First-principles data

At the r2SCAN level, AlAsTe (Pca21) shows a field gradient Vzz (Al) of 0.82 ×10²¹ V/m², a field gradient's asymmetry (Al) of 0.44, a quadrupole coupling size (Al) of 2.89 MHz, a highest NQR line (Al) of 0.838 MHz, a field gradient Vzz (As) of 29.1 ×10²¹ V/m² and a field gradient's asymmetry (As) of 0.02. According to r2SCAN, Bi2TeO5 (No. 14) has a field gradient Vzz (Te) of -41.0 ×10²¹ V/m² and a field gradient's asymmetry (Te) of 0.16.